DFT results

* Co2NbSc (P4/mmm), (110)-oriented surface, 4.3-Å-thick slab: DFT (LDA) work function φ 3.54 eV
* Ge7S3SeTe3 (P1), C substituting for Ge (site 3 of 7), 1 in 14: DFT-PBEsol (remark: doubtful) lattice parameter c 19.57 Å, average nearest-neighbor distance at the 6-coordinate dopant site 2.829 Å
* SnNi2Zr2 (P42/mnm), (100)-oriented surface, 10.5-Å-thick slab: hybrid DFT (HSE06) calculated energy gap 0.00 eV
* ZrSc2N2 (R-3m): hybrid DFT (HSE06) (remark: doubtful: it includes the strain energy of another functional's geometry) ΔEf -1.61 eV/atom
* Ag2PtMg6 (P-3m1): HSE12s calculated energy gap 0.00 eV
* Al2Ti (Pmmn), (100)-oriented surface, 4.6-Å-thick slab: r2SCAN+rVV10 calculated energy gap 0.00 eV
* Al2Sr3Ge2 (Immm): DFT-PBEsol DOS within ~0.2 eV of EF 0.295 states/eV per atom
* YGaGe (P3m1), (11-20) surface, 4.1 Å film: hybrid DFT (HSE06) (remark: doubtful: it includes the strain energy of another functional's geometry) surface energy γ 1.03 J m-2
* 2H epsilon-GaSe, In_Se (site 2 of 2), substitution level 1/16: DFT (r2SCAN) (remark: doubtful: it includes the strain energy of another functional's geometry) ΔE_sub 3.38 eV
* Mg3Y2Co2 (Cmmm), (100) surface, 3.7 Å film: DFT (r2SCAN) DOS within ~0.2 eV of EF 0.625 states/eV per atom, near-EF spin polarization -15.76 %, highest spin moment of any atom 1.512 μ_B
* NbGaO4 (P2/c): hybrid DFT (HSE06) length of lattice vector a 4.604 Å, b-axis lattice constant 5.574 Å, lattice parameter c 4.942 Å, ρ 5.936 g cm⁻³, ⟨dNN⟩ 1.913 Å, mean interatomic distance between niobium and its 6 nearest neighbouring atoms 1.992 Å
* Nb5Se4 (I4/m), Br_Se, substitution level 1/12: OFR2 (remark: doubtful: it includes the strain energy of another functional's geometry) ΔE_sub 1.41 eV
* Zn3Cu2Sc2 (C2/m), (100)-oriented surface, 12.5-Å-thick slab: vdW-DF3-opt1 calculated energy gap 0.00 eV
* MnCo2Al (Fm-3m): PBEsol+DMFT calculated energy gap 0.00 eV
* Cu2PtCo (P4mm), (110)-oriented surface, 7.5-Å-thick slab: HISS calculated energy gap 0.00 eV
* Ba3SrAu4Sn2 (C2): PET-MAD-S 1.6 (machine-learned potential) polycrystalline shear wave velocity 1.399 km/s, Debye temperature from elastic constants 150.9 K
* Al4InP3Sb2 (Cm), C_P (site 3 of 3), substitution level 1/9: AM05 (remark: doubtful: it includes the strain energy of another functional's geometry) ΔE_sub 2.17 eV
* AgAu3CaSr (C2): PET-OMat-S (machine-learned potential) (remark: doubtful: the cell and its end members may not have kept one structure) formation energy referenced to the Fmmm phases of Sr2Au3Ag and Ca2Au3Ag 4.592 meV atom⁻¹
* Sn3Ti5 (P63/mcm), Ta_Ti (15-fold site), substitution level 1/20: DFT-PBEsol DOS within ~0.4 eV of EF 0.945 states/eV per atom
* MnCaF6 (R-3): DFT-PBEsol highest spin moment of any atom 2.478 μ_B
* Nb2Ru6B (Fm-3m), (111) surface, 18.2 Å film: WC DOS within ~0.2 eV of EF 0.936 states/eV per atom
* Co2Ge3 (C2/c): DFT-PBEsol bulk modulus B0 134 GPa
* ordered AlAs0.875Sb0.125 (Cm), O_i^0, 48 atoms per supercell, pure elements as reference: LAK (remark: doubtful: it includes the strain energy of another functional's geometry) E_f -1.70 eV
* AuLiS2 (C2/m), (010)-oriented surface, 12.4-Å-thick slab: DFT (r2SCAN) ionisation energy 4.95 eV
* CrCoMgS4 (Imma), P_S (next to 2 Co, 1 Cr and 1 Mg), substitution level 1/16: DFT (r2SCAN) highest spin moment of any atom 2.857 μ_B
* Hf2TaS2Se4 (P3m1), neutral S vacancy (next to 3 Ta), 36-atom cell, from the pure elements: r2SCAN+D3(BJ) E_f 2.82 eV
* Bi2Ga (I4/mmm), (100)-oriented surface, 9.3-Å-thick slab: hybrid DFT (HSE06) DOS within ~0.2 eV of EF 0.393 states/eV per atom
* VTi5N3 (Cmmm), S_N (site 4 of 4), substitution level 1/12: r2SCAN+D3(BJ) ΔE_sub 2.54 eV
* Sc2SbTe (R-3m), Mo_Sc, substitution level 1/14: mBEEF (remark: doubtful: it includes the strain energy of another functional's geometry) ΔE_sub 3.79 eV
* Ge2Sb4STe7 (Pm), Va_Sb^0 (site 1 of 4), 28 atoms per supercell: hybrid DFT (HSE06) calculated largest Eg near the Fermi energy 0.453 eV, calculated occupied-unoccupied gap 0.000 eV
* Ba4ZnO (Cmcm), (100) surface, 10.2 Å film: DFT (r2SCAN) surface energy γ 0.29 J m-2
* C11b PdTi2, Si_Ti, substitution level 1/18: r2SCAN+SOC (remark: doubtful: it includes the strain energy of another functional's geometry) ΔE_sub -0.43 eV